{"compound": "ABC-type thermal ALD of Ir on Ir(111) (A = Ir(CH₂CHCH₂)₃, B = O₃, C = H₂)", "system": "doses: 10 Pa for 2 s then 100 Pa for 10 s then 100 Pa for 10 s, with 5 s purges", "method": "a mean-field microkinetic model on r2SCAN+rVV10//rev-vdW-DF2 (worse than guessing on published processes)", "remark": "this model missed its lab check; the precursor already loosens a ligand as it lands; the model has no sink for the precursor's carbon, so any that stays limits growth", "onset temperature of the ALD window in a scan from 50 to 400 °C [°C]": 100}